formula, symmetry, case, method, remark, binding energy (positive for attraction) [eV]
ruthenium monoaluminide (RuAl), Pm-3m, "Mn–Mn solute pair (both atoms on Al lattice sites), CsCl-type structure, 108-site supercell, pair separation 3.02 Å (ideal site separation 2.98 Å), 4 shared host neighbours, parallel moments", RPBE on rescaled r2SCAN geometries, not checked against measurements; the lone Mn would take another site where the host is poor in Ru, -0.095